{"compound": "Pd2Ba2SeS3", "space_group": "Pm, No. 6", "method": "evGW0@PBEsol", "calculated energy gap [eV]": 0.92}
{"compound": "Rb6TeSe5", "space_group": "P31m, No. 157", "method": "r2SCAN", "mean atomic volume [Å³/atom]": 40.9}
{"compound": "Pd6Ca2Sb", "space_group": "C2/m, No. 12", "method": "PBEsol", "bulk modulus K [GPa]": 113}
{"compound": "AgAuPt2Sc4", "space_group": "R-3m, No. 166", "system": "neutral Pt on the Au site (Pt_{Au}), 32 atoms per supercell, pure elements as reference", "method": "LDA", "remark": "doubtful: it includes the strain energy of another functional's geometry", "energy of formation [eV]": -0.74}
{"compound": "Zn4HgSTe4", "space_group": "R3m, No. 160", "method": "HISS+SOC", "calculated minimum direct band gap [eV]": 0.647, "reciprocal of the direction-averaged inverse hole effective mass [mₑ]": 0.204}
{"compound": "Ni2DyP2", "space_group": "I4/mmm, No. 139", "method": "PBEsol", "near-Fermi-level density of states (DOS, window half-width ≈ 0.2 eV) [states/eV per atom]": 1.652, "spin polarization around the Fermi energy [%]": -77.77, "maximum local spin moment [μ_B]": 4.629}
{"compound": "Ti4Si2CdSb5", "space_group": "C2, No. 5", "system": "closely spaced impurity pair", "method": "LDA", "near-Fermi-level density of states (DOS, window half-width ≈ 0.4 eV) [states/eV per atom]": 0.588}
{"compound": "MnCa2O4", "space_group": "Pbam, No. 55", "method": "MACE-MPA-0 (machine-learned potential)", "lowest zone-centre optic mode frequency (negative when imaginary) [cm^-1]": 128.1}
{"compound": "TiZr3Se2Te6", "space_group": "P2/m, No. 10", "system": "isolated sheet, 1L nanosheet", "method": "LDA", "calculated energy gap [eV]": 0.00}
{"compound": "PtRh2Nb", "space_group": "P4/mmm, No. 123", "system": "Ti substitutional on Nb (Ti_{Nb}), 1/8 substitution", "method": "HSE06", "near-Fermi-level density of states (DOS, window half-width ≈ 0.4 eV) [states/eV per atom]": 0.459}
{"compound": "ZrTeHI", "space_group": "R3m", "method": "rVV10", "conduction-band effective mass [mₑ]": 0.65}
{"compound": "Fr2PdH6", "space_group": "Fm-3m", "system": "(110) surface, 12.8 Å film", "method": "HSE06", "surface energy σ [J/m^2]": 0.14}
{"compound": "CoNi3Al4", "space_group": "P4/mmm", "method": "r2SCAN", "near-Fermi-level density of states (DOS, window half-width ≈ 0.4 eV) [states/eV per atom]": 0.379, "spin polarization around the Fermi energy [%]": -1.44, "maximum local spin moment [μ_B]": 1.040}
{"compound": "NiTeS", "space_group": "P3m1, No. 156", "method": "rVV10", "near-Fermi-level density of states (DOS, window half-width ≈ 0.2 eV) [states/eV per atom]": 0.474, "average electron speed at the Fermi level [10⁵ m/s]": 4.733}
{"compound": "Ga2Zr4BC", "space_group": "P2/m, No. 10", "method": "PBEsol", "near-Fermi-level density of states (DOS, window half-width ≈ 0.4 eV) [states/eV per atom]": 0.494, "ΔE_mix vs. R-3m Zr2GaC and R-3m Zr2GaB [meV per atom]": 2.484}
{"compound": "Sn2Pt(010)", "space_group": "P2_1/c, No. 14", "system": "13.1 Å thick film", "method": "HSE06", "vacuum work function [eV]": 4.18}
{"compound": "orthorhombic CaTiO3", "space_group": "Pnma", "system": "Ta substituting for Ti, 1 in 8", "method": "r2SCAN+D3(BJ)", "substitution energy [eV]": 0.90}
{"compound": "Ru5Mo3", "space_group": "P-6m2, No. 187", "method": "PET-MAD-S 1.6 (machine-learned potential)", "mean atomic volume [Å³/atom]": 14.3}
{"compound": "TiNb4C4", "space_group": "I4/m", "method": "MACE-MPA-0 (machine-learned potential)", "ΔE_f [eV atom⁻¹]": -0.67}
{"compound": "MoHfAs(10-10)", "space_group": "P-62m, No. 189", "system": "12.2 Å thick film", "method": "r2SCAN+SOC", "calculated energy gap [eV]": 0.00}
{"compound": "In2IrBa(11-20)", "space_group": "R3m, No. 160", "system": "9.3 Å thick film", "method": "PBEsol", "vacuum work function [eV]": 3.34}
{"compound": "In5PdCa", "space_group": "P4/mmm, No. 123", "system": "neutral interstitial N (N_{i}), 28 atoms per supercell, pure elements as reference", "method": "rev-vdW-DF2", "remark": "doubtful: it includes the strain energy of another functional's geometry", "energy of formation [eV]": 0.50}
{"compound": "AuPtCa2(110)", "space_group": "P4/mmm, No. 123", "system": "12.4 Å thick film", "method": "LDA", "remark": "doubtful", "near-Fermi-level density of states (DOS, window half-width ≈ 0.2 eV) [states/eV per atom]": 0.453}
{"compound": "GaAl4P2As3", "space_group": "R3m", "method": "r2SCAN", "conduction-band effective mass [mₑ]": 0.34}
{"compound": "RhPtGe2", "space_group": "Pmn21", "system": "Co substituting for Rh, 1 in 8", "method": "PBEsol", "near-Fermi-level density of states (DOS, window half-width ≈ 0.4 eV) [states/eV per atom]": 0.252}
{"compound": "InBiSe3(100)", "space_group": "Pnma, No. 62", "system": "9.8 Å thick film", "method": "HISS", "remark": "doubtful: it includes the strain energy of another functional's geometry", "surface energy σ [J/m^2]": 0.26}
{"compound": "TlLi2I3", "space_group": "P-4m2, No. 115", "system": "neutral native I interstitial (I_{i}), supercell of 48 atoms", "method": "DD-r2SCANH", "remark": "doubtful", "calculated maximum gap around the Fermi energy [eV]": 1.753}
{"compound": "ZrSrSe3(010)", "space_group": "Pnma, No. 62", "system": "3.9 Å thick film", "method": "HISS", "remark": "doubtful: it includes the strain energy of another functional's geometry", "surface energy σ [J/m^2]": 0.36}
{"compound": "Ga2InB2Sb5(11-20)", "space_group": "R3m, No. 160", "system": "4.1 Å thick film", "method": "HSE06", "calculated minimum direct band gap [eV]": 1.745}
{"compound": "Ir2NbTiY(100)", "space_group": "I-4m2, No. 119", "system": "4.3 Å thick film", "method": "LDA", "near-Fermi-level density of states (DOS, window half-width ≈ 0.2 eV) [states/eV per atom]": 0.916}
{"compound": "perovskite FeSrO3", "system": "Sn substitutional on Fe (Sn_{Fe}), 1/7 substitution", "method": "PBEsol", "near-Fermi-level density of states (DOS, window half-width ≈ 0.4 eV) [states/eV per atom]": 0.239, "spin polarization around the Fermi energy [%]": -32.82, "net μ_spin per cell [μ_B]": 20.22, "maximum local spin moment [μ_B]": 2.644}
{"compound": "MoFeO4Cl", "space_group": "P4/nmm, No. 129", "system": "isolated sheet, 1L nanosheet", "method": "r2SCAN+rVV10", "remark": "not the ground state", "energy of cleavage [J/m^2]": 0.48}